1. Bi2Se2Te in No. 6: r2SCAN+D3(BJ) shortest Bi–X distance (X any atom) 2.824 Å